Calculated properties

Q: What does PET-MAD-S 1.6 (machine-learned potential) give for IrAgTe4 (P21/c)?
A: The softest optical mode frequency at q = 0 (negative if unstable) is 26.62 cm^-1.

Task: estimate the DFT-PBE result for Sb substituting for Ge (site 6 of 6) in SiGe (P1) (1 in 24).
Answer: substitution energy E$_{sub}$ 0.91 eV

Measurements on InAs (F-43m) find a formation enthalpy of -58.6 kJ/mol (298 K).
Q: What does MACE-MPA-0+D3(BJ) (machine-learned potential) give for wurtzite InAs?
A: The formation energy is -0.19 eV/atom.

Task: estimate the revTPSS result for Cu6PtNi (P-6m2).
Answer: density of states within about 0.4 eV of the Fermi energy 0.583 states/eV per atom

Q: What does RPBE give for ZrTi$_2$C$_3$(10$\bar{1}$0) (#164) (slab thickness = 11.0 Å)?
A: The WF is 3.34 eV.

Task: estimate the DFT (LDA) result for HfWO$_4$(001) (#14) (slab thickness = 10.2 Å).
Answer: E$_{surf}$ 1.07 J/m^2

Task: estimate the DFT-PBE result for AlBAsSb(11$\bar{2}$0) (#160) (slab thickness = 3.9 Å).
Answer: ionization energy 5.18 eV

Q: What does DFT (LDA) give for a two-dimensional (2D) nanosheet of FeCoO$_4$ (#10) (1 monolayer) (remark: doubtful: it includes the strain energy of another functional's geometry)?
A: The formation energy is -1.27 eV/atom.